Simulation summary

## InAl2P3 (space group Imm2)
DD-r2SCANH with spin-orbit coupling results
computed bandgap: 2.4 eV

## gurimite (Ba<sub>3</sub>V<sub>2</sub>O<sub>8</sub>)
r2SCANh results
total (electronic + ionic) dielectric constant: 19
observed: static permittivity 11 (ceramic, at microwave frequency)

## monoclinic scandium telluride (ScTe<sub>2</sub>) (space group No. 12)
Boltzmann equation in r2SCAN results
relative coherence contribution to the lattice thermal conductivity at room temperature (BTE, r2SCAN): 1.67 %
mode-averaged phonon linewidth normalized by frequency at room temperature with the r2SCAN meta-GGA: 1.6 %

## tetragonal zirconium niobium nitride (ZrNbN) (space group No. 129), (001) facet
r²SCAN results
E<sub>surf</sub>: 1.8 J/m²